Computed values

Calculations on an O atom (bonded to 3 In and 1 Ga at 1.87 to 2.32 Å) in amorphous In-Ga-Zn oxide (In:Ga:Zn = 3:1:1) (defect-free, quenched sample 2) with r²SCAN (remark: such values missed their lab check; a learned potential made the glass) yield a quadrupole coupling C_Q of ¹⁷O of 2.71 MHz and a field-gradient asymmetry η of 0.40.

With PBEsol ΔSCF on r2SCAN+rVV10 geometries, we obtain for a C atom (bonded to 3 H and N; one of 2 alike) of intact adsorbed SiH3(NMe2) on bare Si(100), with buckled dimers (p(2×2)) (coverage 0.85 per nm²) (remark: its lab check passed, but had no case like this; at best metastable, as a reacted form is lower) a core-level C 1s binding energy (from the vacuum level of the adsorbate-free surface, calibrated to one measured line) of 290.88 eV.

Calculations on Hg on C's site in C (Fd-3m) (net spin 2 μB at charge 0 and 1 μB at charge -1) with DD-r2SCAN (remark: the spin is unsure) yield a mass-weighted displacement ΔQ between the charge states (0/-1) of 0.91 amu^½ Å and a largest displacement of an atom between the charge states (0/-1) of 0.05 Å.

With r2SCAN+rVV10, we obtain for hexafluoroacetylacetone (enol) adsorbed on bare AlN(10-10) (coverage 1.08 per nm², reacted: split into C5H2O2F5 (on Al and N) and F (on Al), 1 O-H and 1 C-F bonds opened and 1 O-H bond formed) (remark: not checked against measurements; other products may be lower) a reactive adsorption energy from the gas (negative if exothermic) of -5.48 eV.

With ωB97M-V//ωB97X-D3(BJ), we obtain for the gas-phase dissociation Ir(C5Me5)(CO)⁻ → Ir(CO) + C5Me5⁻ (remark: not checked against measurements) a dissociation energy at 0 K of 3.30 eV.

Experimentally, Lu5Si3 (P63/mcm) has a = 8.21, c = 6.14 Å (Mn5Si3 type). Calculations on Lu5Si3 (P6_3/mcm) with r²SCAN yield a lattice constant a of 8.185 Å and a lattice constant c of 6.131 Å.

With rev-vdW-DF2 on r2SCAN+rVV10 geometries, we obtain for one W atom on free-standing monolayer GaSe with one Se vacancy in the upper face (remark: not checked against measurements; assumes that the spin changes freely; leaving the opening costs more) a barrier to pass through the sheet from its deepest site of 5.03 eV.

With r²SCAN, we obtain for an O atom (of a hydroxyl; neighbours Ga at 1.92 Å (which has 4 O), Ga at 2.17 Å (4 O); H at 0.974 Å; 0.97 Å from the defect) at interstitial H (charge -1; as a hydroxyl; nearest metals Ga at 2.3 Å, Zn at 2.4 Å, Ga at 2.5 Å, Ga at 2.6 Å and Ga at 2.7 Å) in amorphous Ga-Zn oxide (Ga:Zn = 5:1) (remark: not checked against measurements; a learned potential made the glass; metals trap two of the electrons, and in HSE06 such forms are almost never as stable as charge +1; includes a lasting rearrangement of the glass; without the cell's charged background, about 0.2 eV higher per unit of positive charge; with the core hole its sign may differ) an initial-state O 1s binding-energy shift (relative to its element's mean in the defect-free film) of 1.16 eV and an initial-state O 1s binding-energy shift (relative to the same atom without the defect) of 0.92 eV.

With r2SCAN+rVV10//rev-vdW-DF2, we obtain for bond cleavage in Ta(NH2)F5* yielding Ta(NH2)F4* + F* on ε-TaN(10-11) terminated by N atoms (remark: the same calculation in rev-vdW-DF2 missed its lab check; a bond is so stretched that an adsorbate may be little more than its pieces; the path may not begin at the reactant's pose; the saddle is mainly another motion than the bond's breaking) an activation barrier from the adsorbed reactant of 0.24 eV.

Calculations on substitutional K on the Zr site (KZr) in zirconium silicate (I4_1/amd) with HSE (remark: this charge state isn't settled) yield a distance from the K atom to its nearest neighbour, O (charge +1) of 2.36 Å, a displacement of the K atom from the lattice site (charge +1) of 0.35 Å, a distance from the K atom to its nearest neighbour, O (charge -1) of 2.29 Å, a displacement of the K atom from the lattice site (charge -1) of 0.20 Å, a distance from the K atom to its nearest neighbour, O (charge -3) of 2.34 Å and a displacement of the K atom from the lattice site (charge -3) of 0.00 Å.

With r2SCAN+rVV10, we obtain for tetragonal P42/nmc ZrO2 (clamped to the polar phase's (011) plane at +3% biaxial strain, in its own lowest orientation) (remark: the tetragonal cell is distorted, and is tetragonal only on average) an effective coordination number of Zr of 5.9, a mean bond length of Zr of 2.129 Å, an effective coordination number of O of 3.0 and a mean bond length of O of 2.130 Å.

Calculations on the band of the antisymmetric Si-Cl stretch of Cl bonded to Si (3 modes per cell) at the reacting site after the step O-H* + Si2Cl6 → O-Si(SiCl3)Cl2* + HCl (SiCl3 = trichlorosilyl) on OH-terminated amorphous SiO2 (4.1 OH nm⁻²) (1.5 nm² cell) with rev-vdW-DF2 (remark: not checked against measurements; one small patch, and a learned potential made the glass; the product may have lower forms) yield an infrared intensity (per cell, field normal to the surface) of 64 km/mol.